r2SCAN+D3(BJ)-ATM predicts that LiBa$_2$RuO$_6$ [Fm$\bar{3}$m, No. 225] has a density of electronic states g(E) within roughly 0.2 eV on either side of the Fermi level of 0.441 states/eV per atom, a DOS spin polarization near E$_F$ of 90.08 % and a maximum local spin moment of 0.603 μB. r2SCAN+rVV10 predicts that the (111) Y$_3$Al surface [Pm$\bar{3}$m, No. 221] (8.2 Å slab) has a workfunction of 3.61 eV.